{"compound": "praseodymium chromium thorium nitride PrCrThN3", "space_group": "Imm2, No. 44", "method": "r2SCAN+rVV10", "volume per atom [A^3/atom]": 14.5}
{"compound": "La-In-Bi compound LaIn2Bi", "space_group": "P4/mmm, No. 123", "method": "DFT-PBEsol", "calculated energy band gap [eV]": 0.00}
{"compound": "yttrium gallium oxide Y4Ga2O9", "space_group": "P2_1/c, No. 14", "system": "ion: H, by: interstitial, directions: 3", "method": "a learned potential (on structures that it relaxed and DFT didn't)", "3D migration barrier of interstitial H (machine-learning potential) [eV]": 0.924}
{"compound": "Be7Sn8GeAs16", "space_group": "I-4", "method": "r2SCANh", "ΔH_f [eV/atom]": -0.18}
{"compound": "scandium titanium tin oxide Sc4Ti3SnO14", "space_group": "R-3m, No. 166", "method": "DFT-r2SCAN", "bulk modulus [GPa]": 203}
{"compound": "Sr4RuO6", "space_group": "R-3c", "system": "(13-41) surface", "method": "DFT-r2SCAN", "remark": "may be polar", "surface energy per unit area [J/m²]": 1.15}
{"compound": "barium calcium titanium oxide BaCaTi2O6", "space_group": "Amm2, No. 38", "method": "DFT-HSE06", "calculated energy band gap [eV]": 3.66}
{"compound": "cadmium aluminum oxide CdAl4O7", "space_group": "C2/c, No. 15", "method": "DFT-r2SCAN", "self-trapped hole level depth [eV]": 2.39, "self-trapped hole (STH) binding energy [eV]": 0.89}
{"compound": "Zr-Mo-Mn compound ZrMoMn", "space_group": "Cmcm, No. 63", "method": "DFT-r2SCAN", "volume per atom [A^3/atom]": 17.0}
{"compound": "As4SeS2", "space_group": "R-3m, No. 166", "method": "r2SCAN+D4", "bulk modulus [GPa]": 33}
{"compound": "Ag-Au-Sn compound AgAu4Sn", "space_group": "C2/m, No. 12", "method": "DFT-r2SCAN", "volume per atom [A^3/atom]": 18.4}
{"compound": "Ti-Mn-Rh compound Ti3Mn2Rh", "space_group": "P-3m1, No. 164", "system": "(21-32) slab", "method": "DFT-r2SCAN", "electron work function [eV]": 3.79}
{"compound": "triclinic CaGe2O5", "method": "DFT-r2SCAN", "r2SCAN high-frequency relative permittivity": 3.55}
{"compound": "rubidium gold tin selenide RbAuSnSe3", "space_group": "P4cc, No. 103", "method": "r2SCAN+rVV10", "magnetization M [Bohr magnetons per atom]": 0.00}
{"compound": "K2Ge2Si2O7", "space_group": "P-3m1", "method": "DFT-HSE06", "calculated smallest direct gap [eV]": 4.87, "calculated electronic band gap E_g with SOC included [eV]": 4.50}
{"compound": "rocksalt cadmium(II) telluride (331) surface", "space_group": "Fm-3m, No. 225", "method": "r2SCAN+rVV10", "surface energy per unit area [J/m²]": 0.41}